Computed values

r2SCAN+rVV10 run on film of trigonal MgI₂ (0001) on cubic GaAs (111)B finished: interface separation energy = 0.239 J/m^2, shortest interatomic distance across the interface = 2.90 Å, interface dipole potential step ΔV = -0.904 eV
r2SCAN+rVV10 run on film of cubic BaF₂ (111) on orthorhombic Ag₅SbS₄ (010) finished: interface separation energy = 0.326 J/m^2, shortest interatomic distance across the interface = 2.35 Å, interface dipole potential step ΔV = -0.761 eV
r2SCAN+rVV10 run on film of trigonal HfSe₂ (0001) on monoclinic AlNbO₄ (20-1) finished: interface separation energy = 0.190 J/m^2, shortest interatomic distance across the interface = 2.88 Å, interface dipole potential step ΔV = -0.215 eV
r2SCAN+rVV10 run on Pm-3m RuAl(110) on I41/amd TiO2(101) (remark: this method failed a lab check: work of separation) finished: interface separation energy = 1.39 J/m^2
r2SCAN+rVV10 with HSE06 band edges run on film of cubic GaN (100) on orthorhombic ScAlN₂ (010) [wurtzite (10-10)] finished: valence band offset E_v(GaN) − E_v(ScAlN₂) = 0.751 eV, conduction band offset E_c(GaN) − E_c(ScAlN₂) = -0.455 eV
r2SCAN+rVV10 run on film of rhombohedral InF₃ (10-14) on rhombohedral Al₂O₃ (11-23) finished: interface separation energy = 2.20 J/m^2, shortest interatomic distance across the interface = 1.72 Å, interface dipole potential step ΔV = 1.61 eV
r2SCAN+rVV10 with HSE06 band edges run on film of cubic SrF₂ (111) on tetragonal Ba₂OTe (001), lattice match 2 finished: valence band offset E_v(SrF₂) − E_v(Ba₂OTe) = -5.19 eV, conduction band offset E_c(SrF₂) − E_c(Ba₂OTe) = 1.47 eV
r2SCAN+rVV10 with HSE06 band edges run on film of cubic LiF (100) on cubic Li₂S (111) finished: valence band offset E_v(LiF) − E_v(Li₂S) = -4.61 eV, conduction band offset E_c(LiF) − E_c(Li₂S) = 2.92 eV
r2SCAN+rVV10 run on film of cubic Ag (111) on hexagonal Li₃P (10-10) (remark: this method failed a lab check: work of separation) finished: interface separation energy = 0.763 J/m^2
r2SCAN with HSE06 band edges run on SiGe (001)–BaSi₆ interface finished: electron Schottky barrier = 0.982 eV, hole Schottky barrier = 0.0521 eV
r2SCAN+rVV10 run on InZr₂SnTe₂ [P-4m2], partner: SrTiO3(001) finished: interfacial adhesion work with SrTiO₃(001) computed using r2SCAN+rVV10 = 0.55 J/m^2, r2SCAN+rVV10 wetting ratio with SrTiO₃(001) = 0.48
r2SCAN+rVV10 run on film of cubic NaI (110) on cubic ScAuSn (110), lattice match 2 finished: interface separation energy = 0.934 J/m^2, shortest interatomic distance across the interface = 3.05 Å, interface dipole potential step ΔV = -1.40 eV
r2SCAN+rVV10 run on film of cubic Al (100) on cubic ScF₃ (100) finished: shortest interatomic distance across the interface = 1.78 Å, interface dipole potential step ΔV = -0.275 eV
r2SCAN+rVV10 run on film of orthorhombic RuB₂ (001) on cubic ZnS (110), lattice match 2 (remark: this method failed a lab check: work of separation) finished: interface separation energy = 1.28 J/m^2
r2SCAN+rVV10 with HSE06 band edges run on film of tetragonal Mo₂N (100) on orthorhombic AgCuS (010) (remark: this method failed a lab check: a barrier's change between two metals on one substrate) finished: electron Schottky barrier = 0.711 eV, hole Schottky barrier = 0.418 eV
r2SCAN+rVV10 run on MgHf₆B₈C₃ [P-3m1] finished: ΔE_f = -0.84 eV/atom